DFT results

formula & space group & system & functional & remark & work function φ [eV] \\
\hline
L10 IrV & P4/mmm & (110) surface, 9.6 Å film & vdW-DF-cx & - & 4.5 \\
cubic PdPtSi(110) & F-43m & 6.1 Å thin film & DFT (PBE) & - & 4.9 \\
orthorhombic Al2CuMg(001) & Cmcm & 10.7 Å thin film & DFT (PBEsol) & - & 4.2 \\
orthorhombic ordered Ta0.25Nb0.75O2(100) & Cmmm & 3.5 Å thin film & DFT (PBEsol) & - & 5.5 \\
CoNiAl2 & Pmc21 & (010) surface, 4.9 Å film & r2SCAN meta-GGA & - & 3.7 \\
eta2-CuAl(100) & C2/m & 6.0 Å thin film & DFT (PBE) & - & 4.3 \\
Ge5SiAsP5 & - & S_P (site 2 of 5) in a sheet, 20% S-doped & DFT-LDA & doubtful & 4.9 \\
orthorhombic AlCo2Ir(010) & Immm & 6.1 Å thin film & DFT (PBEsol) & - & 5.0 \\
CaC2-type LuC2(100) & - & 5.3 Å thin film & r2SCAN meta-GGA & - & 3.3 \\
NiAs2 & - & (111) film, about 10 Å thick, with Sb for the outermost As & DFT (PBEsol) & - & 4.5 \\
MoC & - & (10-10) film, about 8 Å thick, with As for the outermost C & RPBE & - & 4.8 \\
Mg2SnSiN4 & I-4 & (100) surface, 7.1 Å film & DFT (PBE) & - & 5.4 \\
monoclinic ReWSe4 & Cm & 2D slab, layer count 1 & PBE+D3(BJ) & - & 4.2 \\
HfZrC2 & Pmmn & (010) surface, 4.6 Å film & DFT (PBEsol) & doubtful & 3.1 \\
orthorhombic Sn2CuAu(010) & Imm2 & 5.2 Å thin film & DFT (PBEsol) & - & 4.4 \\
tetragonal HfSiS(100) & P4/nmm & 8.8 Å thin film & DFT (PBEsol) & - & 4.6 \\